{"compound": "C10H6Tl2F4N4", "space_group": "C2/m", "system": "at 1 GPa", "method": "PBEsol+D3(BJ)", "average electron effective mass [m0]": 1.99}